First-principles data

Compound, Symmetry, Case, Theory, Remark, Result
IrV3O9, C2/c, -, r²SCAN+U+rVV10, -, shear elastic modulus 25 GPa; modulus of elasticity 64 GPa
Cs2LiAs7, R3m, (0001) surface, r²SCAN+rVV10, perhaps lowered by a distortion, surface energy σ 0.3 J/m2
(10-12) YGa2 surface, P6/mmm, -, r²SCAN, -, surface energy σ 1.4 J/m2
MgAl2SiAs4, I-42m, -, G0W0@r²SCAN (with r²SCAN's spin-orbit coupling added), -, calculated lowest direct G₀W₀ quasiparticle gap including SOC 2.27 eV; calculated difference between the direct and fundamental band gaps (G0W0+SOC) 0.00 eV
K3Pb5ThF17, P1, -, r²SCAN, -, ρ_calc 6.67 g/cm³; formation energy with respect to competing phases 24 meV per atom; cohesive energy Ec 4.47 eV/atom
Ti2MoC2N, R-3m, -, isotropic Eliashberg theory in r²SCAN, -, isotropic Eliashberg Tc 1.7 K
(100) HfZrCu surface, C2/m, -, r²SCAN, -, work function Φ 4.2 eV
(112) Sn5PoTe4 surface, I4mm, -, r²SCAN+rVV10, -, surface energy σ 0.4 J/m2